DFT results

[r2SCAN] hexagonal Sr3BO3P (P63/mmc, hexagonal): density ρ = 3.83 g/cc, energy relative to the most stable decomposition products = -44 meV atom⁻¹, E_coh = 5.51 eV atom⁻¹
[r2SCAN] cubic Pt3Hf3Sb4 (I-43d, cubic): density ρ = 12.85 g/cc, energy relative to the most stable decomposition products = 100 meV atom⁻¹, E_coh = 5.42 eV atom⁻¹
[PBEsol] hexagonal GaV2N (P63/mmc, hexagonal): density ρ = 6.77 g/cc, energy relative to the most stable decomposition products = -24 meV atom⁻¹, DOS at the Fermi level = 0.74 per eV per atom
[r2SCAN] tetragonal InMoZr2 (P4/mmm, tetragonal): density ρ = 7.98 g/cc, energy relative to the most stable decomposition products = 9 meV atom⁻¹, E_coh = 5.13 eV atom⁻¹, DOS at the Fermi level = 0.55 per eV per atom
[r2SCAN] tetragonal Ti3S (I-4, tetragonal): density ρ = 4.84 g/cc, energy relative to the most stable decomposition products = 24 meV atom⁻¹, DOS at the Fermi level = 0.83 per eV per atom
[r2SCAN] zincochromite (zinc chromite): density ρ = 5.39 g/cc, energy relative to the most stable decomposition products = -58 meV atom⁻¹, E_coh = 5.11 eV atom⁻¹ [expt.: density = 5290 kg/m³, or 5.29 g/cm³]
[r²SCAN+U] rhombohedral Fe5CrP6O24 (R3, rhombohedral): density ρ = 3.52 g/cc, energy relative to the most stable decomposition products = 38 meV atom⁻¹
[r2SCAN] hexagonal Pd5Ba (P6/mmm, hexagonal): density ρ = 9.58 g/cc, energy relative to the most stable decomposition products = -15 meV atom⁻¹, E_coh = 4.12 eV atom⁻¹, DOS at the Fermi level = 0.91 per eV per atom [expt.: density = 9.66 g/cm³ (CaCu5 type, X-ray density, X-ray powder diffraction)]
[rev-vdW-DF2] rhombohedral InBi3S6 (R3m, rhombohedral): density ρ = 6.14 g/cc, energy relative to the most stable decomposition products = 27 meV atom⁻¹
[r2SCAN] tetragonal Al2MnCr3 (P4mm, tetragonal): density ρ = 5.37 g/cc, energy relative to the most stable decomposition products = 49 meV atom⁻¹, E_coh = 3.63 eV atom⁻¹, DOS at the Fermi level = 0.44 per eV per atom
[r2SCAN] cubic CdCu6O8 (Fm-3m, cubic): density ρ = 5.39 g/cc, energy relative to the most stable decomposition products = 64 meV atom⁻¹, E_coh = 3.90 eV atom⁻¹, DOS at the Fermi level = 0.25 per eV per atom
[r²SCAN+rVV10] orthorhombic Ag3SbTe3 (Pnma, orthorhombic): density ρ = 6.89 g/cc, energy relative to the most stable decomposition products = 40 meV atom⁻¹, E_coh = 2.89 eV atom⁻¹
[HSE06] Er3GaS6 (Cmc21): density ρ = 5.70 g/cc, energy relative to the most stable decomposition products = 3 meV atom⁻¹ [expt.: density = 5.83 g/cm³ (orthorhombic, X-ray density)]
[r2SCAN] Na3Sn (I4/mmm): density ρ = 2.82 g/cc, energy relative to the most stable decomposition products = 36 meV atom⁻¹, E_coh = 1.81 eV atom⁻¹, DOS at the Fermi level = 0.33 per eV per atom
[r²SCAN+rVV10] tetragonal BeHg3S4 (I-42m, tetragonal): density ρ = 6.95 g/cc, energy relative to the most stable decomposition products = 52 meV atom⁻¹, E_coh = 2.74 eV atom⁻¹
[r2SCAN] monoclinic Zn3LiCsO4 (Cm, monoclinic): density ρ = 5.61 g/cc, energy relative to the most stable decomposition products = 29 meV atom⁻¹, E_coh = 3.63 eV atom⁻¹
[r2SCAN] hexagonal GaMn12Sc2Ge11 (P-6m2, hexagonal): density ρ = 7.26 g/cc, energy relative to the most stable decomposition products = 10 meV atom⁻¹, E_coh = 3.84 eV atom⁻¹, DOS at the Fermi level = 0.30 per eV per atom
[r2SCAN] monoclinic TaCuO3 (C2/m, monoclinic): density ρ = 7.07 g/cc, energy relative to the most stable decomposition products = 42 meV atom⁻¹, E_coh = 6.35 eV atom⁻¹
[r²SCAN+U] MgZnFe4O8 (R3m): density ρ = 4.92 g/cc, energy relative to the most stable decomposition products = 7 meV atom⁻¹
[r2SCAN] trigonal SnVNbC (P-3m1, trigonal): density ρ = 7.73 g/cc, energy relative to the most stable decomposition products = 34 meV atom⁻¹, E_coh = 5.92 eV atom⁻¹, DOS at the Fermi level = 0.52 per eV per atom
[r2SCAN] tetragonal Zn4Rh3Ni (P4/mmm, tetragonal): density ρ = 10.14 g/cc, energy relative to the most stable decomposition products = 5 meV atom⁻¹, E_coh = 3.76 eV atom⁻¹, DOS at the Fermi level = 0.42 per eV per atom
[r2SCAN] rhombohedral IrMg3O6 (R-3, rhombohedral): density ρ = 5.54 g/cc, E_coh = 5.00 eV atom⁻¹
[r²SCAN+rVV10] hexagonal antiperovskite Ba3SbN (P63/mmc): density ρ = 5.59 g/cc, energy relative to the most stable decomposition products = -138 meV atom⁻¹, E_coh = 3.99 eV atom⁻¹
[r2SCAN] hexagonal CdCaGe (P-62m, hexagonal): density ρ = 5.43 g/cc, energy relative to the most stable decomposition products = -63 meV atom⁻¹, E_coh = 2.93 eV atom⁻¹, DOS at the Fermi level = 0.04 per eV per atom